Computed values

With PET-OMat-S (machine-learned potential), we obtain for ZrCoGe (space group P4/nmm) a second-order elastic constant C44 of 82.04 GPa, a Poisson's ratio from the Hill-averaged bulk and shear moduli of 0.260, a longitudinal wave velocity of the polycrystalline aggregate of 5.858 km/s, a polycrystalline transverse sound velocity of 3.338 km/s and a Debye temperature (elastic) of 439.6 K.
With DFT (PBEsol), we obtain for Pd₂Te₃ (space group No. 167) an electronic density of states near the Fermi level (within about 0.2 eV) of 0.478 states/eV per atom.
Calculations on neutral Cr on the Sc site in CrIn₂S₆Sc (space group No. 146) (40-atom supercell) with r2SCAN meta-GGA yield a mean radial shift ⟨Δr⟩ of the defect's first neighbours (negative if inward) of -0.091 angstrom and a largest atomic shift in the host crystal of 0.100 angstrom.
Calculations on Pd2Cu (space group I4/mmm) with r2SCAN meta-GGA yield an electronic density of states near the Fermi level (within about 0.4 eV) of 1.065 states/eV per atom.
Calculations on Na substituting for Zr in Ti4Zr2C5 (space group C2/m) (1 in 6) with r2SCAN meta-GGA yield an a of 6.058 angstrom, a cell parameter along the b axis of 3.498 angstrom, a c-axis lattice parameter of 13.47 angstrom, an average distance from the impurity site to the 6 nearest atoms of 2.613 angstrom and a change in average atomic volume of 0.576 %.
With r2SCAN meta-GGA, we obtain for MoTa₂ (space group No. 129) an average volume per atom of 17 A^3/atom.
With r2SCAN meta-GGA, we obtain for substitutional Cu on the Cr site in CrInPt₆ (space group No. 123) (site fraction 1/4) an a of 3.952 angstrom, a c-axis lattice parameter of 7.910 angstrom, an average distance from the impurity site to the 12 nearest atoms of 2.759 angstrom and a change in average atomic volume of -0.317 %.
Calculations on BaO₆SnSrTi (space group No. 216) with DFT (PBEsol) yield an average volume per atom of 13 A^3/atom.
Calculations on the O₄TaTi (001) surface (space group No. 14) (thickness t = 10.1 Å) with r2SCAN meta-GGA yield a ⟨dNN⟩ of 1.922 angstrom, a slab thickness between the outermost nuclei of 9.413 angstrom and a shortest interatomic distance of 1.863 angstrom.
Calculations on the Br₄Cs₂Pb (100) surface (space group No. 12) (thickness t = 6.2 Å) with DFT (PBEsol) yield an ionization potential (IP) of 5.0 eV.
With r²SCAN+rVV10, we obtain for substitutional Br on the S site in AgO₄S (space group No. 2) (site fraction 1/6) an electronic density of states near the Fermi level (within about 0.4 eV) of 0.321 states/eV per atom.
With HSE06 hybrid DFT, we obtain for AsIn₂P (space group No. 8) an average volume per atom of 27 A^3/atom.
Calculations on neutral Mg on the Au site in Au₂MgSc (space group No. 225) (64-atom supercell, referenced to the pure elements) with WC (remark: doubtful: it includes the strain energy of another functional's geometry) yield an E_f of 1.3 eV.
With HSE06 hybrid DFT, we obtain for neutral Mn on the Ca site in a sheet of Ca₂I₆Mn (36-atom supercell) an E_vac − E_CBM of 2.9 eV.
Calculations on Cd₂GaLiTe₄ (space group No. 121) with TASK yield a directional harmonic mean hole mass ⟨1/mh*⟩⁻¹ of 0.358 m0.
With HSE06 hybrid DFT, we obtain for Cr₂GaSe₈V₂ (space group No. 44) an electronic density of states near the Fermi level (within about 0.4 eV) of 0.097 states/eV per atom, a degree of spin polarisation around EF of 98.39 % and a largest on-site spin moment of 3.116 μ_B.
With HISS, we obtain for a (11-20)-oriented film of Ge₂Pt₂Zn (roughly 9 angstroms thick, using the ordered phase's crystallographic axes, outermost platinum atoms replaced by palladium) an electronic density of states near the Fermi level (within about 0.2 eV) of 0.230 states/eV per atom.
With r²SCAN+D4, we obtain for Sb₂SiZn (space group No. 122) an average electron effective mass of 0.16 m0.
With OFR2, we obtain for MnFe4PdNi4 (space group P4mm) an electronic density of states near the Fermi level (within about 0.4 eV) of 0.726 states/eV per atom, a degree of spin polarisation around EF of -41.18 % and a largest on-site spin moment of 3.491 μ_B.
With r2SCAN meta-GGA, we obtain for a neutral vacancy on the N sublattice in B₂NRh₂Sr (space group No. 139) (30-atom supercell) a mean radial shift ⟨Δr⟩ of the defect's first neighbours (negative if inward) of 0.638 angstrom and a largest atomic shift in the host crystal of 0.638 angstrom.
With HSE12s, we obtain for Fe₅Sn (space group No. 12) a calculated Eg of 0.0 eV.
With r2SCAN meta-GGA, we obtain for Pt2Pd8Sn (space group C2/m) an electronic density of states near the Fermi level (within about 0.4 eV) of 1.107 states/eV per atom.
Calculations on P substituting for S (next to 1 Mn and 2 Ni) in a sheet of MnNiS4 (1 in 24) with r2SCAN meta-GGA yield an energy of substitution of 1.1 eV.
Calculations on substitutional Ni on the Fe site (site 2 of 2) in Fe₄PdPt₅ (space group No. 123) (25% Ni substitution) with DFT (PBEsol) yield an electronic density of states near the Fermi level (within about 0.4 eV) of 1.078 states/eV per atom, a degree of spin polarisation around EF of -16.76 %, a net spin magnetization integrated over the cell of 11.08 μ_B and a largest on-site spin moment of 2.888 μ_B.
With TASK, we obtain for the Be₂Re (10-10) surface (space group No. 194) (thickness t = 3.8 Å) an electronic density of states near the Fermi level (within about 0.2 eV) of 0.401 states/eV per atom.
Calculations on Br₅Fr₄Rb (space group No. 71) with r²SCAN+rVV10 (remark: doubtful) yield a directional harmonic mean hole mass ⟨1/mh*⟩⁻¹ of 1.549 m0.
With PET-MAD-S 1.6 (machine-learned potential), we obtain for AlF₅Nb (space group No. 12) an average volume per atom of 13 A^3/atom.
Calculations on Fr2ScInCl6 (space group Fm-3m) with PET-MAD-S 1.6 (machine-learned potential) yield a longitudinal wave velocity of the polycrystalline aggregate of 2.766 km/s, a polycrystalline transverse sound velocity of 1.388 km/s and a Debye temperature (elastic) of 144.4 K.
Calculations on VPt2S4Te2 (space group C2/m) with PBEsol+DMFT yield a largest long-lived d-shell local moment in the paramagnetic state of 1.599 μ_B, a max. d-shell μ_inst of 2.240 μ_B and a ratio of the quasiparticle effective mass to the band mass of 2.656.
Calculations on substitutional Ag on the Cu site in Cu₂PdSc₈ (space group No. 12) (25% Ag substitution) with DFT (PBEsol) yield an electronic density of states near the Fermi level (within about 0.4 eV) of 1.014 states/eV per atom.
With LAK, we obtain for substitutional Pt in face-centered cubic Pd (site fraction 1/27) (remark: doubtful: it includes the strain energy of another functional's geometry) an energy of substitution of -0.1 eV.
Calculations on PtS (space group No. 84) with HISS yield a calculated largest eigenvalue gap in the neighborhood of the Fermi level of 1.968 eV and a calculated ε(lowest unoccupied) − ε(highest occupied) of 1.968 eV. Experiment gives PtS (tetragonal, B17, P42/mmc) a band gap of 0.64 eV (polycrystal, thermal gap, p-type).